Simulation summary

Formula, Space group, Functional, Remark, Result
NiAu8, I4/mmm, EAM (force field), -, lowest optical phonon at the zone centre (negative if imaginary) 60.56 cm⁻¹
tetragonal Ba2CoNaN, P4/mmm, PET-OMat-S (machine-learned potential), without LO-TO splitting, highest zone-center phonon 660 cm⁻¹